Calculated properties

formula	case	functional	outward normal displacement Δz of SiCl at 111.53 fs [Å]	outward normal displacement Δz of SiCl at 142.33 fs [Å]
pristine Si(100) in the p(2×2) buckled-dimer reconstruction after an uptake of 3.4 HCl nm⁻²	recoil ejection of SiCl from the surface, kick along the outward normal to the group SiCl as a whole, which has 3 Si-Si bonds to the surface and whose Si lies 1.95 Å below the highest atom, 1.18 nm² cell at 0 K, one trajectory after a recoil of 10.13 eV	r2SCAN molecular dynamics	3.51	4.02